Computed values

According to r2SCAN+rVV10, an m-ZrO2 (001) slab in vacuum (P21/c, 6 cation layers) (with 2 × (O added as a peroxide) on each face per 27 Å² cell) (remark: not checked against measurements) has a surface stress along the cell's 5.13 Å edge (positive if tensile) of -0.86 N/m, a surface stress perpendicular to the cell's 5.13 Å edge (positive if tensile) of 2.69 N/m and a magnitude of the shear surface stress along the cell's 5.13 Å edge of 2.28 N/m.